Computed values

aqueous [WO2(C4H3O6)(OH)(H2O)]²⁻, octahedral, singlet, ligand bound by 1 alcohol O and 1 carboxyl O, protonated at alcohol O; ligand, in any protonation state: L-tartrate; B3LYP-D4/C-PCM with 12 explicit outer waters; mean bond length from W to the ligand's alcohol O 1.973 Å; average W–O(carboxyl) bond length 2.191 Å; average W–O(oxo) bond length 1.748 Å; mean W–OH bond distance 1.940 Å; mean bond length ⟨W–Ow⟩ 2.324 Å; count of donated hydrogen bonds to outer-sphere water 1